Computed values

At the PBE0 level, a defect pair of a S atom occupying an O lattice site and a Li interstitial in monoclinic hafnium oxide (remark: some electrons of S_O–Li_i(0) may be the host's own; a level of S_O–Li_i may be missing) shows a binding energy for S_O^{×} + Li_i^{×} ⇌ (S_O-Li_i)^{×} (positive means attraction) of 0.27 eV.